Computed values

- BiMgRbCl6 [P312], neutral chlorine vacancy (V_Cl), 27-atom host supercell: DFT-PBEsol M_tot per cell 1 μ_B, largest local spin magnetic moment μ_spin 0.293 μ_B
- ordered PtGe0.5Sn0.5 [Pmmn], (100) facet, 7.9-Å-thick slab: rVV10 theoretical VBM–CBM gap 0.0 eV